First-principles data

Formula	Case	Functional	Remark	Result
ZnTe (space group F-43m) doped with 2.8×10²⁰ cm⁻³ Cl occupying 1.56% of the Te sublattice	neutral dopant repeated periodically, cell clamped at the dopant-free r2SCAN+rVV10 lattice, SO coupling ignored	LAK on r2SCAN geometries	the same calculation in HSE06 missed its lab check	calculated change in the band gap (undoped host with as many electrons in jellium) -0.003 eV
2H-MoSe2 (P63/mmc) with a substitutional Sb_Se density of 6.7×10²⁰ cm⁻³ (2.08% of the Se sublattice)	bulk layered compound, periodic impurities in the neutral charge state, lattice vectors from r2SCAN+rVV10 before doping, SOC off	r2SCAN on r2SCAN+rVV10 geometries	the same calculation in HSE06 missed its lab check	calculated change in the band gap (undoped host with as many holes in jellium) 0.009 eV
BAs (space group F-43m) doped with 5.7×10²⁰ cm⁻³ Zn occupying 1.56% of the B sublattice	without spin-orbit coupling, periodic arrangement of neutral dopant atoms, undoped bulk r2SCAN cell dimensions	HSE06 on r2SCAN geometries	this method missed its lab check	calculated change in the band gap (undoped host with as many holes in jellium) -0.012 eV; optical effective mass (undoped host with as many holes in jellium) 0.331 m_e; unscreened plasma energy (undoped host with as many holes in jellium) 1.54 eV
heavily selenium-doped BAs (F-43m, 2.3×10²¹ dopant atoms/cm³ on 6.25% of the arsenic sites)	without spin-orbit coupling, periodic arrangement of neutral dopant atoms, undoped bulk r2SCAN cell dimensions	DFT-r2SCAN	the same calculation in HSE06 missed its lab check	calculated change in the band gap (undoped host with as many electrons in jellium) -0.019 eV; optical effective mass (undoped host with as many electrons in jellium) 0.404 m_e; unscreened plasma energy (undoped host with as many electrons in jellium) 2.79 eV
cubic SrTiO3 (Pm-3m) with H on 4.17% of the O sites (2.1×10²¹ cm⁻³)	periodic array of neutral dopants, at the undoped r2SCAN lattice, no spin-orbit coupling	HSE06 on r2SCAN geometries	this method missed its lab check	calculated change in the band gap (undoped host with as many electrons in jellium) 0.125 eV; optical effective mass (undoped host with as many electrons in jellium) 0.715 m_e; unscreened plasma energy (undoped host with as many electrons in jellium) 2.01 eV
cubic SrTiO3 (Pm-3m) with H on 2.08% of the O sites (1.0×10²¹ cm⁻³)	periodic array of neutral dopants, at the undoped r2SCAN lattice, no spin-orbit coupling	DFT-r2SCAN	the same calculation in HSE06 missed its lab check	calculated change in the band gap (undoped host with as many electrons in jellium) 0.088 eV; optical effective mass (undoped host with as many electrons in jellium) 0.740 m_e; unscreened plasma energy (undoped host with as many electrons in jellium) 1.40 eV
AlP (F-43m) with Te on 3.12% of the P sites (7.6×10²⁰ cm⁻³)	periodic array of neutral dopants, at the undoped r2SCAN lattice, no spin-orbit coupling	TASK on r2SCAN geometries	the same calculation in HSE06 missed its lab check	calculated change in the band gap (undoped host with as many electrons in jellium) -0.049 eV; optical effective mass (undoped host with as many electrons in jellium) 0.400 m_e; unscreened plasma energy (undoped host with as many electrons in jellium) 1.62 eV